DFT results

## CsPt5GaSb2 in P4/mmm
r2SCAN+rVV10 results
formation energy per atom: -0.5 eV/atom